Simulation summary

According to r²SCAN with HSE06 band edges, a native O interstitial (O$_{i}$) in orthorhombic perovskite LaTmO$_{3}$ (optimal growth conditions for forming the defect) (remark: further charges may be stable) has a defect formation energy at the valence band maximum (q = +2) of 1.06 eV, a defect formation energy at the valence band maximum (q = +1) of 1.18 eV, a defect formation energy at the valence band maximum (q = 0) of 1.93 eV and a defect formation energy at the valence band maximum (q = -2) of 6.26 eV.